Calculated properties

compound; space group; system; theory; average nearest-neighbor outward relaxation at the defect site [Å]; maximum host-atom displacement [Å]
Os7Sc4Ge6; Im-3m; neutral missing Sc atom, 34-atom host supercell; DFT (r2SCAN); -0.106; 0.153
Ca8Bi5S; I-4; neutral Bi vacancy (site 1 of 2), 28-atom cell; DFT (r2SCAN); 0.097; 0.356